Calculated properties

According to HSEsol, triclinic Ba12Zn11Zr2SnS28 [#1] has a formation energy of -1.65 eV per atom. According to r²SCAN, cubic Fe2CoGa [#216] has a formation energy of -0.12 eV per atom. According to r2SCAN+rVV10, monoclinic SnGe2As3 [#12] has a formation energy of -0.06 eV per atom. According to r²SCAN, tetragonal La6AgSb5 [#139] has a formation energy of -1.24 eV per atom. At the r2SCAN+rVV10 level, monoclinic PbTiI6 [#15] shows a formation energy of -0.75 eV per atom. At the r2SCAN+rVV10 level, monoclinic Na3LiBi4O12 [#11] shows a formation energy of -1.26 eV per atom. According to r²SCAN, rhombohedral AcFe9Si4 [#166] has a formation energy of -0.27 eV per atom. At the GGA-PBEsol level, rhombohedral ScGe2Te2 [#166] shows a formation energy of -0.57 eV per atom. According to r²SCAN, rhombohedral Ti4Os5Ge [#166] has a formation energy of -0.67 eV per atom. At the r²SCAN level, hexagonal KZr2Au3Ga3 [#187] shows a formation energy of -0.56 eV per atom. According to HSE, rhombohedral MgSc2O4 [#160] has a formation energy of -3.41 eV per atom. At the r²SCAN level, trigonal Sc2Zr3PbB8Bi [#156] shows a formation energy of -0.84 eV per atom.